Calculated properties

MoO2(acac)2 adsorbed on Mo(321) precovered with 5.4 Si per nm², 1.67 nm² cell, acac: acetylacetonate
functional: rev-vdW-DF2
remark: this method missed its lab check on clean surfaces; an adsorbed state may be short-lived; the clean surface was searched harder than the layer; it binds differently on the clean surface
ΔΔE_ads vs. clean surface (positive = weaker binding): 3.15 eV

CH3O on Ru(10-15) precovered with C6H10 (2,3-dimethylbutadiene) at 1.2 per nm², 1.69 nm² cell, dmbd: 2,3-dimethylbutadiene
functional: RPBE//rev-vdW-DF2
remark: the same calculation in rev-vdW-DF2 missed its lab check on clean surfaces; the clean surface's cell may differ in width
ΔΔE_ads vs. clean surface (positive = weaker binding): 0.00 eV